Task: estimate the r²SCAN result for interstitial Cl (Cl<sub>i</sub>) in Ti<sub>5</sub>TaC<sub>3</sub> (space group C2/m).
Answer: interstitial chlorine binding energy -0.38 eV, relaxation volume of one Cl interstitial 9.5 Å3 and change in total magnetization of the cell upon insertion of one Cl atom 0.00 μ_B

Task: estimate the r²SCAN result for the Ni<sub>5</sub>Ge<sub>3</sub> (22-1) surface (space group C2/c) (spin polarization neglected).
Answer: surface energy per unit area 1.55 J m-2

Task: estimate the r²SCAN result for LaPd<sub>2</sub>Ga<sub>2</sub> (space group P4/nmm).
Answer: net spin moment 0.00 μB/atom

Q: What does r2SCAN+rVV10 give for Sb(BF4)F4 (space group P21/c)?
A: The mass per unit volume is 3.68 g cm⁻³, the formation energy with respect to competing phases is 28 meV atom⁻¹ and the E<sub>coh</sub> is 4.26 eV atom⁻¹.

Q: What does r²SCAN give for Ag3MgF6 (space group P21/c)?
A: The shear modulus G is 17 GPa and the elastic modulus is 47 GPa.

Task: estimate the RPBE result for the PbSnSe<sub>2</sub> (21-34) surface (space group R-3m) (remark: perhaps lowered by a distortion).
Answer: surface energy per unit area 0.06 J m-2

Q: What does r²SCAN give for Na3SrMnN3 (space group P-31m)?
A: The E<sub>form</sub> is -0.42 eV atom⁻¹.

Q: What does r2SCAN+rVV10 give for Na<sub>2</sub>GeS<sub>3</sub> (space group P2<sub>1</sub>/c)?
A: The mass per unit volume is 2.61 g cm⁻³, the formation energy with respect to competing phases is -10 meV atom⁻¹ and the E<sub>coh</sub> is 3.59 eV atom⁻¹.
Experiment gives it a density of 2.51 g/cm³ (monoclinic).

Task: estimate the r2SCAN+rVV10 result for Ba<sub>3</sub>LaS<sub>4</sub> (space group P2/c).
Answer: mass per unit volume 4.65 g cm⁻³, formation energy with respect to competing phases 30 meV atom⁻¹, E<sub>coh</sub> 5.32 eV atom⁻¹ and Fermi-level density of states 0.30 per eV per atom

Task: estimate the r²SCAN result for the LuAl<sub>31</sub>Sb<sub>16</sub>P<sub>16</sub> (30-1) surface (space group C2).
Answer: surface energy per unit area 0.78 J m-2

Q: What does r2SCAN+rVV10 give for the ZrTiB<sub>4</sub> (11-24) surface (space group P6/mmm)?
A: The surface energy per unit area is 3.51 J m-2.

Q: What does r²SCAN give for BaSrPb<sub>2</sub>O<sub>6</sub> (space group Pmc2<sub>1</sub>)?
A: The mass per unit volume is 7.97 g cm⁻³, the formation energy with respect to competing phases is 9 meV atom⁻¹ and the E<sub>coh</sub> is 4.57 eV atom⁻¹.

Task: estimate the r²SCAN result for SrMg<sub>2</sub>Cu<sub>9</sub> (space group P6<sub>3</sub>/mmc).
Answer: calculated energy gap 0.00 eV

Q: What does r2SCAN, against HSE06's band edges give for In on Ca's site in CaZnOS (space group P63mc)?
A: The donor ionisation energy (E<sub>C</sub> − E<sub>D</sub>) is 1.28 eV, the E<sub>A</sub> − E<sub>V</sub> is 2.93 eV, the deepest defect transition level, from the nearer of the VBM and CBM is 1.28 eV, the defect PL peak position is 2.03 eV and the classical capture barrier is 1.39 eV.

Task: estimate the r2SCAN+rVV10, against HSE06's band edges result for interstitial Cu in Sb8Se3S9 (space group P-1).
Answer: donor ionisation energy (E<sub>C</sub> − E<sub>D</sub>) 0.44 eV, E<sub>A</sub> − E<sub>V</sub> 1.24 eV and deepest defect transition level, from the nearer of the VBM and CBM 0.44 eV

Task: estimate the r²SCAN result for TiWB2 (space group Amm2).
Answer: particle elongation (Gibbs–Wulff construction) 1.03, flatness of the equilibrium crystal shape 1.07, fractional area of the dominant set of symmetry-equivalent faces on the Wulff polyhedron 49.7 %, weighted surface energy of the Wulff shape 3.54 J m-2, nanoparticle formation energy (size 5 nm) -0.538 eV atom⁻¹ and sphericity Ψ of the equilibrium particle shape 0.94

Task: estimate the band alignment in G0W0 (on r2SCAN's bands) result for the ZnC<sub>4</sub>N<sub>2</sub>H<sub>14</sub>Cl<sub>4</sub> (001) surface (space group P2<sub>1</sub>/c) (remark: the crystal distorts in a learned potential).
Answer: G0W0 ionization potential 9.02 eV and G0W0 electron affinity 2.23 eV

Q: What does RPBE give for the NiRh<sub>3</sub>Al<sub>4</sub> (110) surface (space group P4/mmm)?
A: The E<sub>ads</sub> of CO (RPBE) is -1.49 eV.

Q: What does r²SCAN give for SrCo<sub>7</sub>Pd<sub>24</sub> (space group Pm-3m)?
A: The mean atomic volume is 14.8 A^3/atom.

Task: estimate the r²SCAN result for the (110) surface of FeIrO4 (space group I41md).
Answer: work function Φ 6.39 eV

Q: What does r²SCAN give for a dilute solid solution of tin in FeIr<sub>4</sub> (space group I4/m)?
A: The ΔH<sub>sol</sub>(Sn) is 0.47 eV, the solution energy of Sn at the solubility limit is 0.95 eV and the change in supercell volume due to one Sn atom is 7.2 Å3.

Q: What does r²SCAN give for the GdPd<sub>2</sub>Al<sub>3</sub> (10-10) surface (space group P6/mmm)?
A: The surface energy per unit area is 1.46 J m-2.

Q: What does r²SCAN give for CaB<sub>2</sub>O<sub>4</sub> (space group P2<sub>1</sub>/c)?
A: The net spin moment is 0.00 μB/atom.

Task: estimate the the study of doping limits (r2SCAN+rVV10, against HSE06's band edges) result for HgZnGe<sub>2</sub>As<sub>4</sub> (space group I-4).
Answer: n-type doping limit below the CBM -0.34 eV, E<sub>F</sub> − E<sub>V</sub> at the p-type doping limit -0.01 eV and lower of the two doping limits, each measured into the gap from its band edge -0.34 eV

Task: estimate the GGA-PBEsol result for Rb<sub>2</sub>Hf<sub>3</sub>Te<sub>6</sub> (space group C2/m).
Answer: mass per unit volume 6.67 g cm⁻³, formation energy with respect to competing phases 6 meV atom⁻¹ and Fermi-level density of states 0.39 per eV per atom

Q: What does r2SCAN+rVV10 give for Ag<sub>8</sub>Sn<sub>3</sub>RuTe<sub>4</sub>S<sub>8</sub> (space group Fmm2)?
A: The mass per unit volume is 5.58 g cm⁻³, the formation energy with respect to competing phases is 146 meV atom⁻¹ and the E<sub>coh</sub> is 3.39 eV atom⁻¹.

Q: What does TASK give for ScGaO<sub>3</sub> (space group C2/m)?
A: The calculated TASK lowest direct band gap minus fundamental band gap is 0.00 eV.

Q: What does r²SCAN give for the (101) surface of Ag2HgSiSe4 (space group I-42m)?
A: The surface energy per unit area is 0.25 J m-2.

Q: What does r2SCAN+rVV10 give for tetragonal BaMoO<sub>4</sub>?
A: The shear modulus G is 27 GPa and the elastic modulus is 70 GPa.

Q: What does DD-RSH-CAM with spin-orbit coupling give for Cu2GaBSe4 (space group I-4)?
A: The calculated energy gap is 2.50 eV.

Task: estimate the r²SCAN result for TiCu<sub>2</sub> (space group Cmcm).
Answer: largest atomic magnetic moment 0.57 μ_B, magnetic polarization J 0.00 T, spin polarization ratio at the Fermi energy (absolute value) 0.00 % and energy of the lowest non-ferromagnetic order relative to the ferromagnetic state -11 meV per magnetic atom

Task: estimate the r2SCAN+rVV10 result for Ga5As3Te3 (space group Pc).
Answer: E<sub>form</sub> -0.40 eV atom⁻¹